DFT results

formula & space group & theory & result \\
\hline
AlPdCu2 & #216 & r2SCAN meta-GGA & optical dielectric constant (real part, 633 nm) -9.7; optical dielectric constant (imaginary part, 633 nm) 2.4 \\
PmTl2P2S7 & #12 & r2SCAN+rVV10 & nearest-neighbour bond length d(P–S) 2.00 angstrom; nearest-neighbour bond length d(Pm–S) 2.84 angstrom; nearest-neighbour bond length d(Tl–S) 3.16 angstrom \\